Calculated properties

CdBeSeTe [P3m1], (11-20) surface, 10.4 Å film by PBE → surface energy 0.21 J/m^2